Calculations on BiCu2In (Pmmn, no. 59) with PBEsol yield a bulk modulus B0 of 84 GPa.
Calculations on TeSe2 (P41212, no. 92) with r2SCAN yield a formation energy per atom of 0.11 eV/atom.